ilmenite NiTiO3 (R-3) by AM05 (remark: doubtful: it includes the strain energy of another functional's geometry) => formation energy -2.1 eV/atom [observed: formation enthalpy -287.35 kcal/mol (298 K)]